First-principles data

RPBE//rev-vdW-DF2 predicts that RuCl2(CO) adsorbed on Ru(0001) with an I precoverage of 4.9 nm⁻² (surface cell area 1.02 nm²) (remark: the same calculation in rev-vdW-DF2 missed its lab check on clean surfaces) has an energy of formation from Ru(s), CH$_4$(g), H$_2$O(g), HCl(g) and H$_2$(g) of 1.66 eV.

HISS gives an H2O impurity (one molecule, intact or as two OH) in underdense amorphous InGaZnO$_4$ (5.53 g/cm³) (at a site beside a void where it rests at charge 0 as two hydroxyls, with O bonded to Ga at 1.94 Å, In at 2.27 Å, and O bonded to Zn at 1.94 Å, In at 2.09 Å, Fermi level at the conduction band minimum, against water vapour) (remark: a learned potential made the glass; not checked against measurements, and a related check on crystals missed; without dispersion; one site in one model) an energy of formation for charge state 0 of -1.74 eV.

r²SCAN+rVV10//rev-vdW-DF2 gives NH2NH adsorbed on Mo(110) precovered with 1.7 PhEt per nm² (1.75 nm² cell, PhEt: ethylbenzene) (remark: the same calculation in rev-vdW-DF2 missed its lab check on clean surfaces; the search may have missed a lower arrangement of the layer) a reaction energy of formation from gaseous NH$_3$ and gaseous H$_2$ of -0.10 eV.

r²SCAN+rVV10//rev-vdW-DF2 predicts that NH$_2$ adsorbed on Cl-precovered Rh(111) with 6.0 Cl atoms per nm² (surface cell area 1.01 nm²) (remark: the same calculation in rev-vdW-DF2 missed its lab check on clean surfaces; the slab's lower magnetic state isn't used) has a reaction energy of formation from gaseous NH$_3$ and gaseous H$_2$ of -0.30 eV and a change in adsorption energy relative to the clean surface (positive = weaker binding) of 0.27 eV.